Simulation summary

SiO2 on (110) silicon, Si dangling bond (backed by three Si, a centre of the Pb family) with added F near the interface, 0.8 Å into the Si from interface 2
functional: HSE06 hybrid DFT
remark: one site in one model; the site was built around H, so may be tight; a lower structure may be missing; not checked against measurements
binding energy (positive = bound) relative to interstitial F located 7.8 Å into the Si, with the Fermi level at the Si valence band maximum: 2.09 eV
energy released on capture of an interstitial F atom from 7.8 Å inside the Si with the Fermi level midway between the VBM and CBM of Si: 2.82 eV
E_bind w.r.t. interstitial F lying 7.8 Å into the Si (ε_F = E_CBM of Si, positive if exothermic): 2.76 eV